Calculations on a Zn atom (bonded to 4 O; 2.45 Å from the defect) at an O vacancy holding two H (charge +2; as one H on metal and a hydroxyl; the missing O was bonded to 2 In and 1 Zn; nearest metals In at 2.1 Å, In at 2.1 Å, Zn at 2.6 Å, Zn at 3.6 Å and Zn at 3.6 Å) in low-density amorphous structure of InGaZnO4 at 5.53 grams per cubic centimetre with LAK on r2SCAN geometries (remark: such values missed their lab check; a learned potential made the glass; the sign means little, as η is near 1) yield a ⁶⁷Zn C_Q of -20.5 MHz.